We ran r2SCAN, with polar phonons by Feynman's polaron on cristobalite-type BPO4 (I-4) and found that its large-polaron mass m_pol (electrons) is 0.741 m_e.

We ran r2SCAN, with polar phonons by Feynman's polaron on cubic RbIO3 (I-43m) and found that its large-polaron mass m_pol (electrons) is 1.281 m_e and its phonon-renormalized hole mass (Fröhlich polaron) is 0.900 m_e.